DFT results

L12 TaRh3, monocrystalline with (110) top facet, current flow in the plane of that facet and normal to [001], zero surface specularity
functional: r²SCAN + a Boltzmann size-effect model
remark: not checked against measurements; its bulk resistivity comes from a calculation that missed its lab check
thin-film resistivity at 295 K (5 nm thick): 17.1 μΩ cm
thin-film resistivity at 295 K (10 nm thick): 13.2 μΩ cm
thin-film resistivity at 295 K (20 nm thick): 10.9 μΩ cm

θ-TaN (P-6m2), averaged over orientations, single crystal with fully diffuse surfaces
functional: r²SCAN + a Boltzmann size-effect model
remark: not checked against measurements; its bulk resistivity comes from a calculation that missed its lab check
thin-film resistivity at 295 K (5 nm thick): 241 μΩ cm
thin-film resistivity at 295 K (10 nm thick): 152 μΩ cm
thin-film resistivity at 295 K (20 nm thick): 101 μΩ cm
thin-film resistivity at 295 K (50 nm thick): 64.7 μΩ cm